Computed values

Within DFT (r2SCAN), MnBe2 (P63/mmc) is found to have a highest magnetic moment on any atom of 3.08 μ_B, a μ0M of 0.00 T, an absolute value of the spin polarization at EF of 0.0 % and a lowest energy among non-FM spin configurations, referenced to FM of -226 meV per magnetic atom.